Computed values

- fluorinated w-ZnO(10-10) (11.9 F/nm²), ligand transfer F* + SiF3Cl → Cl* + SiF4, which hands Cl to a top Zn atom (originally bonded to 4 F and 1 O), 1.34 nm² supercell: HSE06-D3(BJ)//r²SCAN+rVV10 (remark: r2SCAN+rVV10 missed its lab check on barriers; a higher saddle may lie on the way; other bonds change too; the saddle covers only a later part of the step; the saddle may be that of another motion; the surface is metastable, as it has a lower form) E_a (relative to an intermediate) 0.58 eV, TS energy relative to separated reactants -0.14 eV